DFT results

We ran r²SCAN+rVV10 on the band of the symmetric N-C stretch of CH3 bonded to N (mixed with the rock of CH3 bonded to N; Si-N stretch of N bonded to two C and Si; the higher in wavenumber of 2 such; one mode per cell) at the reacting site after the step O-H* + SiMe2(NMe2)2 → O-SiMe(NMe2)2* + CH4 on Q³ α-cristobalite SiO₂(101) surface (4.9 SiOH nm⁻²) (simulation cell of 1.6 nm²) (remark: the product may have lower forms) and found that its mean internuclear distance r of the bonds taking part in the stretch is 1.450 angstrom, its longitudinal Cartesian force constant between the bonded atoms is 21.3 eV/Å² and its participation of the named motion in the band is 41 %. We ran rev-vdW-DF2 on the band of the symmetric Si-H stretch of SiH2 bonded to two O (one mode per cell) at the reacting site after the step O-SiH2(NEt2)* + H2O → O-SiH2(OH)* + HNEt2 (earlier: SiH2(NEt2)2 binds at O-H and loses NEt2 as HNEt2) on OH-terminated amorphous InGaZnO₄ (6.9 OH nm⁻²) (simulation cell of 1.2 nm²) (remark: one small patch, and a learned potential made the glass; the product may have lower forms) and found that its mean internuclear distance r of the bonds taking part in the stretch is 1.503 angstrom.